Calculated properties

When Ni replacing Ge in triclinic ordered GeSe$_{0.25}$S$_{0.75}$ (space group P-1) (ordered compound, not a random alloy, Wyckoff site 2i, 3 × S at d$_{avg}$ = 2.44 Å) is calculated with HSE, the shortest Ni–S bond length, q = 0 is 2.25 Å, the nickel displacement from the lattice site in the 0 charge state is 0.46 Å, the shortest Ni–S bond length, q = -1 is 2.24 Å and the nickel displacement from the lattice site in the -1 charge state is 0.85 Å.